Relaxed structures from a DFT study of SiH3 adsorbed on Si-terminated Mo3Si(110) precovered with 7.4 CH3 per nm²

They can include metastable forms and reference structures, such as a clean host or a free molecule. Learned potentials proposed many of the starting structures, and made any amorphous part.

A slab (C10H33Mo48Si25), relaxed in rev-vdW-DF2 with the first 32 atoms held:
116
Lattice="11.9807 0 0 -3.9936 11.2955 0 0 0 22.5" pbc="T T F"
Si 5.99 0 6
Si 9.984 1.412 6
Si 1.997 2.824 6
Si 5.99 4.236 6
Si -1.997 5.648 6
Si 1.997 7.06 6
Si 5.99 8.472 6
Si -1.997 9.884 6
Mo 0.499 0.706 6.865
Mo 3.494 0.706 6.865
Mo -0.499 3.53 6.865
Mo 8.486 3.53 6.865
Mo 4.493 6.354 6.865
Mo 7.488 6.354 6.865
Mo 0.499 9.178 6.865
Mo 3.494 9.178 6.865
Mo 7.987 0.706 7.729
Mo 5.99 2.118 7.729
Mo 3.994 3.53 7.729
Mo 1.997 4.942 7.729
Mo 0 6.354 7.729
Mo -1.997 7.766 7.729
Mo 7.987 9.178 7.729
Mo 5.99 10.589 7.729
Mo 1.498 2.118 8.594
Mo 10.483 2.118 8.594
Mo 6.489 4.942 8.594
Mo 9.485 4.942 8.594
Mo 2.496 7.766 8.594
Mo 5.491 7.766 8.594
Mo -1.498 10.589 8.594
Mo 1.498 10.589 8.594
Si 3.99 1.421 9.438
Si 7.978 2.825 9.428
Si 0.009 4.235 9.428
Si 3.998 5.638 9.438
Si 7.983 7.08 9.416
Si -0.006 8.479 9.43
Si 4 9.876 9.43
Si 7.991 11.275 9.416
Mo 9.451 0.627 10.315
Mo 6.493 0.783 10.318
Mo 5.442 3.501 10.329
Mo 2.545 3.559 10.329
Mo 1.494 6.277 10.318
Mo -1.463 6.433 10.315
Mo -2.57 9.119 10.4
Mo 6.564 9.236 10.401
Mo 1.987 0.694 11.144
Mo -0.039 2.09 11.12
Mo 9.984 3.53 11.063
Mo 8.026 4.97 11.12
Mo 6 6.365 11.144
Mo 3.979 7.76 11.114
Mo 1.997 9.178 11.119
Mo 0.015 10.596 11.114
Mo 7.524 2.212 11.959
Mo 0.463 4.847 11.96
Mo -0.401 7.816 11.956
Mo 4.395 10.54 11.956
Mo 4.411 2.024 12.163
Mo 3.576 5.035 12.163
Mo 8.395 7.55 12.185
Mo 7.58 10.804 12.185
Si 5.988 0.035 12.843
Si 9.908 1.43 12.777
Si 1.867 2.769 12.831
Si 6.121 4.29 12.83
Si -1.92 5.629 12.777
Si 2 7.025 12.843
Si 5.947 8.439 12.777
Si -1.953 9.916 12.776
H 4.593 1.862 13.941
H 3.394 5.198 13.941
Si 3.994 3.53 14.03
C 8.523 7.526 14.394
C 7.453 10.827 14.394
H 8.589 2.643 14.544
H -0.596 4.417 14.54
C 9.41 1.906 14.572
C -1.419 5.153 14.57
C 5.373 8.417 14.6
C -1.377 9.934 14.599
H 0.001 0.447 14.69
H 0.306 2.379 14.736
C 1.381 2.605 14.717
C 6.609 4.453 14.716
H 7.684 4.677 14.735
H 7.988 6.611 14.69
C 1.87 7.33 14.737
C 2.128 11.026 14.736
H 4.926 7.423 14.754
H -2.459 7.486 14.839
H -0.599 9.177 14.781
H 4.595 9.173 14.784
H -0.928 10.928 14.753
H 6.455 10.867 14.84
H 7.997 8.36 14.864
H 7.979 9.993 14.864
H 1.191 8.165 14.963
H 2.814 10.198 14.962
H 9.049 1.023 15.118
H 10.234 2.361 15.141
H 9.739 4.695 15.14
H -1.059 6.036 15.117
H 6.51 0.643 15.215
H 1.912 1.781 15.22
H 6.08 5.278 15.22
H 1.473 6.422 15.216
H 2.849 7.56 15.179
H 1.151 10.789 15.18
H 1.527 3.528 15.298
H 6.461 3.53 15.297
H 6.179 8.569 15.327
H -2.182 9.783 15.326
H 3.995 3.53 15.515

A slab (C10H33Mo48Si25), relaxed in rev-vdW-DF2 with the first 32 atoms held:
116
Lattice="11.9807 0 0 -3.9936 11.2955 0 0 0 22.5" pbc="T T F"
Si 5.99 0 6
Si 9.984 1.412 6
Si 1.997 2.824 6
Si 5.99 4.236 6
Si -1.997 5.648 6
Si 1.997 7.06 6
Si 5.99 8.472 6
Si -1.997 9.884 6
Mo 0.499 0.706 6.865
Mo 3.494 0.706 6.865
Mo -0.499 3.53 6.865
Mo 8.486 3.53 6.865
Mo 4.493 6.354 6.865
Mo 7.488 6.354 6.865
Mo 0.499 9.178 6.865
Mo 3.494 9.178 6.865
Mo 7.987 0.706 7.729
Mo 5.99 2.118 7.729
Mo 3.994 3.53 7.729
Mo 1.997 4.942 7.729
Mo 0 6.354 7.729
Mo -1.997 7.766 7.729
Mo 7.987 9.178 7.729
Mo 5.99 10.589 7.729
Mo 1.498 2.118 8.594
Mo 10.483 2.118 8.594
Mo 6.489 4.942 8.594
Mo 9.485 4.942 8.594
Mo 2.496 7.766 8.594
Mo 5.491 7.766 8.594
Mo -1.498 10.589 8.594
Mo 1.498 10.589 8.594
Si 3.989 1.421 9.438
Si 7.978 2.825 9.428
Si 0.009 4.235 9.428
Si 3.998 5.639 9.438
Si 7.982 7.08 9.416
Si -0.006 8.479 9.43
Si 4 9.876 9.43
Si 7.992 11.275 9.416
Mo 9.451 0.628 10.316
Mo 6.494 0.782 10.318
Mo 5.441 3.501 10.328
Mo 2.546 3.559 10.328
Mo 1.493 6.277 10.318
Mo -1.464 6.432 10.316
Mo -2.57 9.119 10.399
Mo 6.564 9.237 10.399
Mo 1.988 0.695 11.145
Mo -0.038 2.09 11.12
Mo 9.984 3.53 11.064
Mo 8.025 4.969 11.12
Mo 6 6.365 11.145
Mo 3.978 7.76 11.114
Mo 1.997 9.177 11.121
Mo 0.016 10.596 11.114
Mo 7.525 2.211 11.959
Mo 0.463 4.849 11.959
Mo -0.402 7.814 11.957
Mo 4.395 10.542 11.957
Mo 4.412 2.025 12.162
Mo 3.576 5.035 12.162
Mo 8.39 7.549 12.184
Mo 7.584 10.807 12.184
Si 5.987 0.034 12.845
Si 9.908 1.429 12.78
Si 1.867 2.771 12.829
Si 6.121 4.289 12.829
Si -1.921 5.631 12.78
Si 2 7.025 12.845
Si 5.948 8.443 12.774
Si -1.954 9.913 12.774
H 4.598 1.866 13.94
H 3.392 5.196 13.94
Si 3.993 3.53 14.03
C 8.492 7.52 14.393
C 7.481 10.838 14.393
C 9.42 1.903 14.579
H 8.604 2.646 14.556
H -0.618 4.415 14.555
C -1.433 5.158 14.578
C 5.362 8.449 14.593
C -1.372 9.912 14.595
H 0.041 0.454 14.678
H 0.306 2.394 14.738
C 1.38 2.622 14.717
C 6.607 4.439 14.718
H 7.681 4.667 14.739
H 7.944 6.609 14.679
C 1.877 7.319 14.741
H 4.553 9.179 14.748
C 2.111 11.034 14.741
H 4.952 7.444 14.776
H -2.494 7.467 14.848
H -0.56 9.186 14.751
H -0.965 10.919 14.775
H 6.487 10.891 14.847
H 7.97 8.357 14.863
H 8.003 10.001 14.863
H 1.219 8.167 14.976
H 2.764 10.181 14.977
H 9.054 1.02 15.122
H 10.249 2.349 15.148
H 9.719 4.712 15.148
H -1.067 6.041 15.121
H 6.528 0.639 15.214
H 1.912 1.805 15.23
H 6.075 5.256 15.23
H 1.459 6.415 15.212
H 2.862 7.518 15.185
H 1.124 10.839 15.183
H 6.462 3.509 15.289
H 1.524 3.552 15.288
H 6.155 8.655 15.322
H -2.165 9.705 15.322
H 3.993 3.53 15.514

A slab (C10H33Mo48Si25), relaxed in rev-vdW-DF2 with the first 32 atoms held:
116
Lattice="11.9807 0 0 -3.9936 11.2955 0 0 0 22.5" pbc="T T F"
Si 5.99 0 6
Si 9.984 1.412 6
Si 1.997 2.824 6
Si 5.99 4.236 6
Si -1.997 5.648 6
Si 1.997 7.06 6
Si 5.99 8.472 6
Si -1.997 9.884 6
Mo 0.499 0.706 6.865
Mo 3.494 0.706 6.865
Mo -0.499 3.53 6.865
Mo 8.486 3.53 6.865
Mo 4.493 6.354 6.865
Mo 7.488 6.354 6.865
Mo 0.499 9.178 6.865
Mo 3.494 9.178 6.865
Mo 7.987 0.706 7.729
Mo 5.99 2.118 7.729
Mo 3.994 3.53 7.729
Mo 1.997 4.942 7.729
Mo 0 6.354 7.729
Mo -1.997 7.766 7.729
Mo 7.987 9.178 7.729
Mo 5.99 10.589 7.729
Mo 1.498 2.118 8.594
Mo 10.483 2.118 8.594
Mo 6.489 4.942 8.594
Mo 9.485 4.942 8.594
Mo 2.496 7.766 8.594
Mo 5.491 7.766 8.594
Mo -1.498 10.589 8.594
Mo 1.498 10.589 8.594
Si 4.011 1.424 9.434
Si 7.978 2.819 9.43
Si 0.002 4.239 9.424
Si 4.004 5.632 9.433
Si 7.995 7.073 9.43
Si -0.005 8.47 9.421
Si 3.977 9.891 9.423
Si 7.983 11.284 9.428
Mo 9.412 0.646 10.314
Mo 2.568 3.566 10.328
Mo 1.478 6.278 10.31
Mo -1.484 6.418 10.33
Mo 6.543 9.21 10.324
Mo 6.512 0.807 10.388
Mo 5.482 3.492 10.359
Mo -2.56 9.122 10.387
Mo 2.009 0.718 11.118
Mo -0.009 2.118 11.063
Mo 9.971 3.512 11.126
Mo 8.014 4.958 11.144
Mo 6.006 6.378 11.141
Mo 3.979 7.748 11.116
Mo 1.994 9.16 11.105
Mo 0.004 10.585 11.103
Mo 0.442 4.867 11.949
Mo 4.403 10.475 11.947
Mo -0.441 7.827 11.965
Mo 7.566 10.663 11.995
Mo 3.569 5.061 12.141
Mo 4.397 2.034 12.166
Mo 7.642 2.281 12.185
Mo 8.397 7.625 12.207
Si 9.998 1.355 12.721
Si 1.866 2.774 12.802
Si -1.942 5.646 12.836
Si 1.979 7.024 12.827
Si 5.973 8.495 12.793
Si -1.957 9.944 12.792
Si 1.937 11.261 12.797
Si 6.122 4.364 12.879
H 4.61 1.792 13.914
H 3.379 5.125 13.938
Si 4.004 3.504 14.02
H 7.497 11.206 14.245
C 10.64 0.632 14.389
C 7.659 2.119 14.415
C 8.505 7.829 14.432
H 0.175 2.957 14.632
C 5.332 8.553 14.604
C -1.612 10.273 14.649
C 1.263 2.819 14.66
H 8.307 2.948 14.747
H 10.137 3.985 14.725
C 6.422 4.895 14.73
C -1.741 5.078 14.666
C 1.76 7.309 14.716
H 4.575 9.345 14.718
C 1.959 10.822 14.662
H -0.971 11.167 14.686
H 8.077 1.195 14.831
H 7.506 5.04 14.819
H 7.843 7.023 14.787
H 4.834 7.599 14.832
H 8.113 8.77 14.835
H 1.219 10.026 14.811
H 9.85 0.074 14.909
H 6.676 2.262 14.883
H 5.912 5.851 14.905
H -2.484 7.667 14.871
H 0.821 7.844 14.93
H -0.742 5.356 15.038
H 2.936 10.442 14.993
H 11.041 1.4 15.064
H 2.59 7.889 15.147
H -1.084 9.438 15.133
H 1.489 1.864 15.162
H 1.709 6.331 15.22
H -2.533 10.464 15.218
H 5.688 0.385 15.292
H 1.667 3.641 15.269
H 9.5 5.538 15.338
H 6.13 8.733 15.339
H 3.974 3.473 15.503
H 6.134 4.191 15.521

A slab (C10H33Mo48Si25), relaxed in rev-vdW-DF2 with the first 32 atoms held:
116
Lattice="11.9807 0 0 -3.9936 11.2955 0 0 0 22.5" pbc="T T F"
Si 5.99 0 6
Si 9.984 1.412 6
Si 1.997 2.824 6
Si 5.99 4.236 6
Si -1.997 5.648 6
Si 1.997 7.06 6
Si 5.99 8.472 6
Si -1.997 9.884 6
Mo 0.499 0.706 6.865
Mo 3.494 0.706 6.865
Mo -0.499 3.53 6.865
Mo 8.486 3.53 6.865
Mo 4.493 6.354 6.865
Mo 7.488 6.354 6.865
Mo 0.499 9.178 6.865
Mo 3.494 9.178 6.865
Mo 7.987 0.706 7.729
Mo 5.99 2.118 7.729
Mo 3.994 3.53 7.729
Mo 1.997 4.942 7.729
Mo 0 6.354 7.729
Mo -1.997 7.766 7.729
Mo 7.987 9.178 7.729
Mo 5.99 10.589 7.729
Mo 1.498 2.118 8.594
Mo 10.483 2.118 8.594
Mo 6.489 4.942 8.594
Mo 9.485 4.942 8.594
Mo 2.496 7.766 8.594
Mo 5.491 7.766 8.594
Mo -1.498 10.589 8.594
Mo 1.498 10.589 8.594
Si 4.009 1.425 9.433
Si 7.975 2.822 9.429
Si 0.001 4.235 9.43
Si 4.003 5.634 9.435
Si 7.995 7.069 9.426
Si -0.002 8.468 9.422
Si 3.979 9.894 9.428
Si 7.987 11.284 9.425
Mo 9.414 0.654 10.319
Mo 2.563 3.566 10.329
Mo 1.48 6.278 10.312
Mo -1.481 6.413 10.33
Mo 6.543 9.211 10.322
Mo 6.509 0.808 10.387
Mo 5.478 3.496 10.358
Mo -2.546 9.107 10.379
Mo 2.002 0.716 11.11
Mo -0.022 2.109 11.074
Mo 9.967 3.504 11.128
Mo 8.014 4.959 11.141
Mo 6.006 6.385 11.141
Mo 3.984 7.755 11.118
Mo 1.998 9.16 11.104
Mo 0.005 10.585 11.098
Mo 0.443 4.867 11.951
Mo -0.435 7.822 11.967
Mo 4.431 10.499 11.952
Mo 7.547 10.644 11.967
Mo 3.568 5.061 12.141
Mo 4.391 2.035 12.159
Mo 7.628 2.283 12.175
Mo 8.394 7.63 12.196
Si 9.992 1.347 12.789
Si 1.86 2.77 12.805
Si -1.942 5.643 12.831
Si 1.983 7.024 12.829
Si 5.971 8.51 12.815
Si -1.946 9.943 12.772
Si 1.929 11.261 12.793
Si 6.123 4.376 12.879
H 4.6 1.784 13.906
H 3.375 5.124 13.937
Si 4.006 3.505 14.017
C 7.592 2.128 14.402
C 8.519 7.842 14.419
H 11.52 0.524 14.632
C 10.503 0.951 14.607
C 5.335 8.51 14.628
C -1.672 10.315 14.63
H 0.196 2.848 14.659
C 1.291 2.817 14.671
H 8.256 2.941 14.741
H 10.04 4.001 14.735
C 6.43 4.917 14.725
C -1.736 5.078 14.66
C 1.747 7.311 14.717
C 1.941 10.807 14.652
H -1.019 11.2 14.668
H 7.982 1.195 14.82
H 7.518 5.039 14.82
H 7.869 7.027 14.771
H 4.787 7.577 14.827
H -2.465 7.689 14.849
H 8.119 8.778 14.824
H 4.627 9.342 14.773
H 1.166 10.043 14.794
H 6.608 2.293 14.857
H 5.939 5.885 14.884
H 0.804 7.846 14.919
H 9.813 0.204 15.024
H -0.701 5.258 14.993
H 2.901 10.377 14.97
H 1.609 1.912 15.213
H 1.627 3.702 15.232
H 1.692 6.334 15.222
H 2.571 7.892 15.153
H -1.181 9.484 15.159
H -2.614 10.537 15.154
H 5.712 0.374 15.292
H 10.492 1.832 15.268
H 9.578 5.616 15.349
H 6.144 8.624 15.363
H 3.979 3.47 15.5
H 6.12 4.231 15.523

A slab (C10H30Mo48Si24), relaxed in rev-vdW-DF2 with the first 32 atoms held:
112
Lattice="11.9807 0 0 -3.9936 11.2955 0 0 0 22.5" pbc="T T F"
Si 5.99 0 6
Si 9.984 1.412 6
Si 1.997 2.824 6
Si 5.99 4.236 6
Si -1.997 5.648 6
Si 1.997 7.06 6
Si 5.99 8.472 6
Si -1.997 9.884 6
Mo 0.499 0.706 6.865
Mo 3.494 0.706 6.865
Mo -0.499 3.53 6.865
Mo 8.486 3.53 6.865
Mo 4.493 6.354 6.865
Mo 7.488 6.354 6.865
Mo 0.499 9.178 6.865
Mo 3.494 9.178 6.865
Mo 7.987 0.706 7.729
Mo 5.99 2.118 7.729
Mo 3.994 3.53 7.729
Mo 1.997 4.942 7.729
Mo 0 6.354 7.729
Mo -1.997 7.766 7.729
Mo 7.987 9.178 7.729
Mo 5.99 10.589 7.729
Mo 1.498 2.118 8.594
Mo 10.483 2.118 8.594
Mo 6.489 4.942 8.594
Mo 9.485 4.942 8.594
Mo 2.496 7.766 8.594
Mo 5.491 7.766 8.594
Mo -1.498 10.589 8.594
Mo 1.498 10.589 8.594
Si 3.993 1.415 9.423
Si 7.992 2.82 9.435
Si -0.004 4.24 9.435
Si 3.994 5.644 9.423
Si 7.974 7.069 9.423
Si -0.024 8.485 9.444
Si 4.018 9.871 9.444
Si -3.98 11.286 9.423
Mo 9.472 0.633 10.338
Mo 6.551 0.746 10.321
Mo 5.462 3.48 10.32
Mo 2.525 3.579 10.32
Mo 1.436 6.314 10.321
Mo -1.485 6.427 10.338
Mo -2.584 9.102 10.388
Mo 6.577 9.254 10.388
Mo 1.993 0.711 11.132
Mo -0.006 2.114 11.149
Mo 9.984 3.53 11.079
Mo 7.993 4.947 11.149
Mo 5.994 6.349 11.132
Mo 3.963 7.743 11.085
Mo 1.997 9.178 11.147
Mo 0.03 10.612 11.085
Mo 4.452 2.056 11.967
Mo 7.499 2.201 11.986
Mo 0.488 4.86 11.986
Mo 3.535 5.004 11.967
Mo -0.406 7.823 12.017
Mo 4.399 10.532 12.017
Mo 8.316 7.514 12.2
Mo 7.658 10.842 12.199
Si 5.941 8.461 12.7
Si -1.947 9.894 12.701
Si 6.01 0.04 12.845
Si 9.939 1.434 12.798
Si 2.032 2.862 12.838
Si 5.956 4.199 12.838
Si -1.953 5.625 12.799
Si 1.978 7.02 12.845
H -0.455 8.449 14.239
H 4.448 9.912 14.234
C 5.144 9.033 14.342
C -1.151 9.328 14.345
C 8.209 7.428 14.415
C 7.766 10.931 14.414
H 0.402 0.523 14.606
C 9.474 1.889 14.606
H 8.647 2.62 14.614
H -0.671 4.434 14.619
C -1.496 5.168 14.609
H 7.589 6.538 14.607
C 1.957 2.597 14.737
C 6.031 4.465 14.737
H 4.514 8.216 14.715
H -0.522 10.146 14.716
C 2.204 7.101 14.753
C 1.791 11.255 14.753
H 9.159 7.272 14.937
H 7.712 8.281 14.894
H 8.26 10.076 14.893
H 6.817 11.09 14.937
H 2.405 1.633 15.027
H 5.58 5.428 15.026
H 4.892 0.523 15.07
H 10.326 2.341 15.137
H 0.924 2.625 15.116
H 7.066 4.442 15.114
H 9.629 4.719 15.137
H 3.098 6.539 15.07
H 2.288 8.134 15.123
H -1.889 9.038 15.101
H 5.882 9.326 15.098
H 1.705 10.222 15.123
H 6.66 0.431 15.227
H 9.142 0.999 15.16
H 2.525 3.406 15.221
H 5.468 3.654 15.223
H -1.162 6.057 15.164
H 1.33 6.627 15.228
